{"formula": "Mo3Al", "sg": "Pm-3n", "case": "B trapped at a vacancy of Al, B next to 12 Mo", "xc": "r2SCAN meta-GGA", "nearest B–Mo separation [Å]": 2.70, "B offset from the closest perfect-lattice Al position (a vacancy) [Å]": 0.00}